Computed values

| crystal | symmetry | case | functional | remark | result |
|---|---|---|---|---|---|
| rhombohedral Zn₃S₂Se | R3m | - | DFT (r2SCAN) | - | a-axis length 3.872 Å; c 57.05 Å |
| monoclinic GaAl₅P₂As₄ | Cm | neutral V_Al (site 2 of 3), 36-atom cell, from the pure elements | DFT-PBE | - | E_f 4.40 eV |
| trigonal GeSi₅ | P3m1 | neutral Fᵢ, 24-atom cell, Ge-rich | PET-MAD-S 1.6 (machine-learned potential) | - | E_f -1.67 eV |
| trigonal Cd₃MgZn₂Te₆ | P31m | - | SevenNet-l3i5 (machine-learned potential) | - | bulk modulus K 37 GPa |
| monoclinic Na₂H₈AsPO₁₀ | Pm | - | DFT-PBEsol | - | average electron effective mass 0.67 m₀ |
| rhombohedral ordered Cd₀.₂Zn₀.₈S₀.₈Te₀.₂ | R3m | - | Stillinger-Weber (force field) | - | bulk modulus K 96 GPa |
| trigonal CoTe₂ | P3̄m1 | two-dimensional (2D) nanosheet, 2 layers | LDA (VWN) | - | average DOS within approximately ±0.2 eV of the Fermi level 0.609 states/eV per atom |
| orthorhombic ordered ScSn₀.₅Ge₀.₅SbTe₄ | C222 | - | DFT-PBEsol | - | mean atomic volume 30.3 Å³ per atom |
| PbSnSe2Te | R3m | sheet, 1 layer | rev-vdW-DF2 | - | E_form -0.21 eV per atom |
| orthorhombic ordered W₀.₅Mo₀.₅Si₂ | Cmmm | (100) facet, 9.0 Å film | DFT (LDA) | - | average DOS within approximately ±0.2 eV of the Fermi level 0.455 states/eV per atom |
| tetragonal YCo₂B₂ | I4/mmm | (101) facet, 13.3 Å film | DFT-PBEsol | doubtful: it includes the strain energy of another functional's geometry | specific surface energy 2.74 J/m² |
| rhombohedral ordered AlP₀.₅As₀.₅ | R3m | (112̄0) facet, 3.9 Å film | DFT (LDA) | - | VBM depth below vacuum 6.05 eV |
| S | P3221 | Sb substituting for S, 1 in 27 | DFT-PBE | - | total spin magnetic moment of the cell 0.999 μB; maximum local spin moment 0.311 μB |
| trigonal Na₂SeO₃ | P321 | neutral V_Na (site 2 of 3), 36-atom cell | vdW-DF-C09 | - | total spin magnetic moment of the cell 0.994 μB; maximum local spin moment 0.113 μB |
| rhombohedral ordered Cs₂Na₀.₅Li₀.₅GaCl₆ | R3m | - | r2SCAN+D3(BJ) | - | average electron effective mass 0.86 m₀ |
| monoclinic HfSn₂Se₆ | C2/m | two-dimensional (2D) nanosheet, 2 layers | optB88-vdW | - | average electron effective mass 0.79 m₀ |
| full-Heusler VMn₂Al | - | (110) facet, 8.1 Å film | DFT-PBEsol | doubtful | average DOS within approximately ±0.2 eV of the Fermi level 0.901 states/eV per atom; spin polarization near the Fermi level -35.50 %; maximum local spin moment 2.365 μB |
| orthorhombic TiW₃ | Cmmm | (010) facet, 4.5 Å film | DFT-PBE | - | calculated bandgap 0.00 eV |
| hexagonal IrCuAl₂ | P6₃mc | (101̄0) facet, 10.8 Å film | DFT-PBEsol | - | ⟨dNN⟩ 2.466 Å; slab thickness between the outermost nuclei 10.19 Å; separation of the closest pair of atoms 2.425 Å |
| trigonal InAl₅N₆ | P31m | Zn_Al (site 1 of 2), 1 in 15 | DFT (r2SCAN) | - | a-axis length 5.529 Å; c 5.090 Å; mean distance between the dopant and its 4 nearest neighbours 2.046 Å; change in average atomic volume 0.922 % |
| monoclinic VNbSe₅ | P2/m | - | DFT-PBEsol | - | theoretical density 5.093 g/cm^3; ⟨dNN⟩ 2.378 Å; a-axis length 6.000 Å; unit-cell parameter b 3.754 Å; c 15.61 Å; cell angle beta (conventional cell) 91.71 ° |
| monoclinic Au₄Ag | C2/m | (001) facet, 18.4 Å film | PET-MAD-S 1.6 (machine-learned potential) | - | specific surface energy 1.01 J/m² |
| rutile HfO₂ | - | (001) facet, 11.2 Å film | DFT-PBEsol | - | VBM depth below vacuum 5.49 eV |
| hexagonal GeSb2Te4 | R-3m | neutral Ge vacancy, 28-atom cell, from the pure elements | optB88-vdW | - | E_f 0.73 eV |